DFT results

Within DFT-LDA, MnTi2O4 (space group Imm2) is found to have a near-Fermi-level density of states (DOS, window half-width ≈ 0.4 eV) of 0.512 states/eV per atom, a spin polarization ratio near the Fermi energy of 6.92 % and a largest single-site spin moment (m_max) of 3.620 μB.
Within DFT (PBEsol), FeNiO2 (space group P4/mmm, No. 123) ((001) biaxial strain, ε = -1.5%) is found to have a calculated Eg of 0.0 eV.